LaSAt (R-3m, No. 166); HSE06; calculated bandgap 3.11 eV
Sn3RhLa3Ge2 (P-62m, No. 189); HSE06; calculated bandgap 0.00 eV
Tl3ThF7 (Cmcm); HSE06; calculated bandgap 4.08 eV
Co3AgTl2F12 (R-3m, No. 166); r2SCAN+U; calculated bandgap 1.16 eV
La2Ir3CuSn4 (P-4m2); HSE06; calculated bandgap 0.00 eV
Si2TeSe3 (Cm); HSE06; calculated bandgap 2.05 eV
Ba2PdCuP2 (P-6m2); r2SCAN; calculated bandgap 0.00 eV
Sc3ZrB8 (P6/mmm); r2SCAN; calculated bandgap 0.00 eV
Pt3LaP (I4mm, No. 107); HSE06; calculated bandgap 0.00 eV; vs measured: Pt3LaP (antiperovskite-based tetragonal, P4/nmm): band gap 0 eV (a metal, no gap)
PaLaCa2O6 (R3, No. 146); HSE06; calculated bandgap 5.41 eV
BiZr4SbP2 (P-6m2, No. 187); r2SCAN; calculated bandgap 0.00 eV
Zn6Cu5Mn (Immm, No. 71); r2SCAN; calculated bandgap 0.00 eV
SnRu6Ti5 (Immm, No. 71); r2SCAN; calculated bandgap 0.00 eV
Ga5IrSc3 (Amm2, No. 38); r2SCAN; calculated bandgap 0.00 eV
C28H28MnN6O12 (P-1, No. 2); HSE06; calculated bandgap 2.91 eV
Al5Pt2Y (Immm, No. 71); r2SCAN; calculated bandgap 0.00 eV